{"compound": "a-Sn-Zn-O (Sn:Zn = 1:1) containing an H_i defect", "system": "E_F = E_CBM, μ = ½E(H2)", "method": "r²SCAN", "remark": "a learned potential made the glass; the activation energy is too high, to judge by measurements on In-Ga-Zn oxides", "standard deviation over samples of the lowest formation energy plus long-range migration barrier (charge +1) [eV]": 0.06}
{"compound": "a-In-Ti-O (In:Ti = 5:1) containing an H_i defect", "system": "E_F = E_CBM, μ = ½E(H2)", "method": "r²SCAN", "remark": "a learned potential made the glass; the activation energy is too high, to judge by measurements on In-Ga-Zn oxides", "standard deviation over samples of the lowest formation energy plus long-range migration barrier (charge +1) [eV]": 0.08}
{"compound": "interstitial H in amorphous InGaZnO4 (cooled at 3 K/ps)", "system": "Fermi level at the conduction band minimum, against ½H2", "method": "HISS", "remark": "a learned potential made the glass; the activation energy is too high, to judge by measurements", "standard deviation over samples of the lowest formation energy plus long-range migration barrier (charge +1) [eV]": 0.12}